First-principles data

P-for-Si substitution in the near-interface region of SiO2 on polar-oriented 4H-SiC, 5.8 Å into the 4H-SiC from interface 1, the Si face, (0001), of 4H-SiC against SiO2
functional: r2SCAN
remark: one site in one model; shallow levels aren't counted
stable charge across the gap of 4H-SiC: 1 e